Calculated properties

When a tungsten-for-hafnium substitution (WHf) in ordered Hf0.5Zr0.5O2 in Pc, monoclinic (total spin moment of 0 μB in the +2 charge state and 1 μB in the +1 charge state) is calculated with DFT-HSE06 (remark: such values missed their lab check), the relaxation energy (charge +2, from the geometry of charge +1) is 0.96 eV, the Huang Rhys factor (charge +2, from the geometry of charge +1) is 20, the effective phonon energy (charge +2, along the +2/+1 configuration coordinate) is 41 meV, the relaxation energy (charge +1, from the geometry of charge +2) is 0.96 eV, the Huang Rhys factor (charge +1, from the geometry of charge +2) is 20 and the effective phonon energy (charge +1, along the +2/+1 configuration coordinate) is 40 meV.
We ran ωB97X-D3(BJ) on gaseous Ru(O2CH)⁺ (triplet, cation of: (formato)ruthenium) and found that its zero-point energy is 0.653 eV, its lowest harmonic wavenumber is 349 cm-1 and its highest harmonic wavenumber is 3186 cm-1.
We ran rev-vdW-DF2 on Ni_3 cluster on the clean MgO(100) surface (no reaction with the surface) (remark: the same calculation in r2SCAN+rVV10 missed its lab check) and found that its energy of the heaped or upright form less the flat-lying form is -0.78 eV.
We ran DFT-r2SCAN on a gallium interstitial (Ga_{i}) in β-Ga2O3 in C2/m, monoclinic (+3 charge state, on the gallium site with 6 oxygen neighbors between 1.94 and 2.08 Å) (remark: such values missed their lab check, which had only other elements) and found that its initial-state Ga 2p binding-energy shift from the perfect crystal (one atom 1.4 Å from the defect's centre) is 2.13 eV, its initial-state Ga 2p binding-energy shift from the perfect crystal (one atom 1.5 Å from the defect's centre) is 1.76 eV, its initial-state Ga 2p binding-energy shift from the perfect crystal (mean over 2 atoms 3.4 Å from the defect's centre) is 1.00 eV, its initial-state Ga 2p binding-energy shift from the perfect crystal (one atom 3.6 Å from the defect's centre) is 0.91 eV, its initial-state Ga 2p binding-energy shift from the perfect crystal (one atom 3.7 Å from the defect's centre) is 1.50 eV and its initial-state Ga 2p binding-energy shift from the perfect crystal (mean over 2 atoms 3.8 Å from the defect's centre) is 1.33 eV.
We ran r2SCAN with half a core hole on an O atom (neighbours Zn at 1.91 Å (which has 4 O), Zn at 2.06 Å (5 O), In at 2.09 Å (5 O), In at 2.28 Å (6 O)) in a-InGaZnO4 (quenched sample no. 6, free of defects, convolved with a 1 eV broadening function, energies calibrated on the observed peak of ZnO) (remark: such values missed their lab check; a learned potential made the glass) and found that its peak energy of the O K-edge absorption (5th of 5 peaks) is 544.7 eV.
We ran optB88-vdW//r2SCAN+rVV10 on the reaction [C4H9S]* + MoCl5 → Cl* + [C4H9S]MoCl4 at a full inhibitor layer of butanethiol (bound by BuSH + OH* → C4H9S* + H2O; 4.1 per nm²) on a-WO3 with 4.1 OH/nm² (W native oxide model) (1.46 nm² periodic slab model) (remark: not checked against measurements; a lower path may exist; an unconfirmed saddle; one patch of a glass that a learned potential made) and found that its transition-state energy (relative to the separated reactants) is 0.15 eV and its activation barrier (from the adsorbed state) is 1.01 eV.
When a single Ga_Mo defect on a site 0.7 Å under the stepped (321) surface of Mo is calculated with r2SCAN+rVV10 on rescaled rev-vdW-DF2 geometries (remark: the same calculation in rev-vdW-DF2 missed its lab check on pure metals), the substitution energy (Ga taken from gaseous GaH3 minus 3/2 H2, Mo returned to solid Mo) is -2.87 eV and the segregation energy (from the like site 4.0 Å deep, negative if this site is favored) is -1.21 eV.
When a free-standing 0.37 nm thick (10-10) film of NbSi2 in P6222 (5 atomic layers, both faces Si-terminated and cut 0.66 Å above the next Si layer) is calculated with PBEsol on rescaled r2SCAN geometries (remark: not checked against measurements), the excess energy over the bulk crystal (0 K, surplus atoms referred to diamond Si) is 0.871 eV/atom and the excess energy per nominal surface area (0 K, surplus atoms referred to diamond Si) is 1.78 J/m².
Experimentally, Ge (Fd-3m) has a defect level above the valence band of 0.23 eV (for Ni, acceptor, lower level) and a defect level below the conduction band of 0.3 eV (for Ni, acceptor). We ran DFT-r2SCAN on substitutional nickel (NiGe) in diamond-cubic Ge in Fd-3m, cubic (total spin moment of 2 μB in the 0 charge state and 1 μB in the -1 charge state) (remark: the spin is unsure; this method missed its lab check) and found that its transition level above valence band (0/-1) is 0.14 eV and its transition level below conduction band (0/-1) is 0.30 eV.
When the nitrogen–vacancy complex (NO–VO) in zincite (ZnO) (most favourable atomic arrangement for each defect charge) is calculated with DFT-HSE06 (remark: not checked against measurements), the change in formation energy at a hydrostatic volume change of -1.5% (charge +2, Fermi level at the valence band top) is 205 meV, the change in formation energy at a hydrostatic volume change of +1.5% (charge +2, Fermi level at the valence band top) is -207 meV, the change in formation energy at -2% biaxial strain in the (001) plane (charge +2, Fermi level at the valence band top) is 293 meV, the change in formation energy at +2% biaxial strain in the (001) plane (charge +2, Fermi level at the valence band top) is -378 meV, the change in formation energy at -1% strain under uniaxial stress along [100] in the most favourable orientation (charge +2, Fermi level at the valence band top) is 48 meV and the change in formation energy at +1% strain under uniaxial stress along [100] in the most favourable orientation (charge +2, Fermi level at the valence band top) is -34 meV.
We ran DFT (LDA) on polar orthorhombic (Pca21) Hf0.5Zr0.5O2 with Si on 6.25% of the cation sites (zero stress, one Hf15Zr15Si2O64 special quasirandom structure (SQS)) (remark: not checked against measurements; uncertain, as one strain is very soft) and found that its Hill bulk modulus is 176 GPa and its Hill shear modulus is 72 GPa.
When the gas-phase reaction Al(N(CH3)2)2I → AlH(N(CH3)2)I + CH3NCH2 is calculated with transition-state theory on PBE0-D3(BJ) with Lindemann falloff (remark: the same calculation in ωB97M-V missed its lab check on main-group rates; the saddle lies below the separated products), the log10 of the rate constant in s⁻¹ (300 °C, in 100 Pa of N2) is -1.8.
We ran HSE06 ΔSCF on r2SCAN geometries on an In atom (neighbours O at 2.14, 2.15, 2.17, 2.20 and 2.20 Å; nearest metal In at 3.12 Å; 2.14 Å from the defect) at an O vacancy (charge +2; the missing O was bonded to 3 In; nearest metals In at 2.1 Å, In at 2.5 Å, In at 3.3 Å, In at 3.4 Å and In at 3.5 Å) in a-In2O3 (remark: not checked against measurements; a learned potential made the glass; includes a lasting rearrangement of the glass; without the cell's charged background, about 0.2 eV higher per unit of positive charge) and found that its core-level In 3d binding-energy shift (relative to its element's mean in the defect-free film) is 0.77 eV.
When the Ba-Ni-Al compound BaNi2Al9 in P6/mmm, hexagonal (DFT-r2SCAN optimised crystal structure) is calculated with LAK, the product ρλ of resistivity and mean free path (constant mean free path, along a) is 20.6 ×10⁻¹⁶ Ω m², the product ρλ of resistivity and mean free path (constant mean free path, along c) is 16.4 ×10⁻¹⁶ Ω m² and the product ρλ of resistivity and mean free path (constant mean free path, from the conductivity's mean over directions) is 19.0 ×10⁻¹⁶ Ω m².
When the product complex of the gas-phase reaction HfCpCl3 + SiH(OSiH3)3 → Hf(Si(OSiH3)3)Cl3 + CpH (singlet; second reactant: a molecular model of a hydride; surface modeled: silica) is calculated with ωB97M-V//ωB97X-D3(BJ) (remark: not checked against measurements), the enthalpy at 298 K relative to the separated reactants is 176.4 kJ/mol.
We ran ωB97M-V/SMD//B3LYP-D4 on the third intermediate in the aqueous cleavage of the Si-Sn bond of SiF3-SnH3 (a cluster model of SiGeSn) by OH⁻ (3 further explicit waters, etchant at 1 mol/L, associative path; at this point: with the bond broken and a new group on the center) and found that its intrinsic atomic orbital charge on the central Si is 2.03 e and its intrinsic atomic orbital charge on the leaving Sn is -0.09 e.
When a vacancy of Se beside a vacancy of Se across the layer in free-standing monolayer 2H-MoSe2 is calculated with DFT-HSE06 (remark: not checked against measurements), the binding energy (positive if they attract) (between neutral defects) is 0.34 eV.
When (La, Ta) co-doped monoclinic HfO2 (P21/c) with 6.25% La and 6.25% Ta on the cation sites (zero stress, one Hf28La2Ta2O64 special quasirandom structure (SQS)) is calculated with r2SCAN+rVV10 (remark: not checked against measurements), the shortest edge of the pseudocubic cell is 5.124 Å, the middle edge of the pseudocubic cell is 5.218 Å and the longest edge of the pseudocubic cell is 5.277 Å.
We ran r2SCAN+rVV10 on the reaction MoCl5 → MoCl4* + Cl* at a full inhibitor layer of butyl(dimethylamino)dimethylsilane (bound by SiMe2(nBu)(NMe2) → SiC8H20N* + ½ H2; 2.0 per nm²), less one molecule per cell, on clean W(110) surface (1.48 nm² periodic slab model) (remark: not checked against measurements; other bonds change too) and found that its reaction energy (from the separated reactants to the adsorbed products) is -6.99 eV.
We ran CCSD(T)//ωB97X-D3(BJ) on the gas-phase dissociative ionization e⁻ + SeHPh → SeH + Ph⁺ + 2 e⁻ (remark: not checked against measurements) and found that its thermochemical threshold energy at 0 K is 11.41 eV.
We ran rev-vdW-DF2 on HCl adsorbed on bare Re(0001) (coverage 0.95 per nm², intact) (remark: the same calculation in r2SCAN+rVV10 missed its lab check; at best metastable, as a reacted form is lower in r2SCAN+rVV10) and found that its adsorption energy (negative if bound) is -0.32 eV.
When interstitial H in a stack of monoclinic HfO2(010) between W(110) electrodes with 5.6 more O per nm² (at interface 1, 1.3 Å away from the last atomic plane of the electrode, 9.4×10¹³ cm⁻²) is calculated with DFT-PBEsol (remark: one site in one model), the number of Bader electrons that the electrode gains from the defect is -0.43 and the Bader charge of the H atom is -0.46 e.
We ran r2SCAN+rVV10 on one Mo atom on free-standing pristine monolayer 1H-MoS2, at 2% biaxial tension (at its final position after adsorption) (remark: this method missed its lab check) and found that its distance from the sheet's mid-plane is 2.70 Å.
We ran HSE06 (partly with r2SCAN force constants) + T-matrix and Boltzmann transport on Zn on In's site in zinc-blende InAs in F-43m (charge -1, no free-carrier scattering, 1e20 defects/cm³) (remark: the same calculation in r2SCAN missed its lab check on dopants that give free carriers; the defect's scattering is probably a little low; the change in the bonds probably reaches beyond the atoms calculated) and found that its lattice thermal conductivity at 300 K (with only the defect's force-constant change) is 25.6 W/(m K).